DFT results

Q: What does HISS give for Ga_Al point defect close to the interface of amorphous Al2O3 on amorphous InGaZn4O7 (layer: amorphous Al2O3, distance from interface 2: 5.1 Å, bonded atoms: 5 O) (remark: one site in one model; shallow levels aren't counted)?
A: The stable charge state q for any E_F in the a-InGaZn4O7 gap is 0.00 e.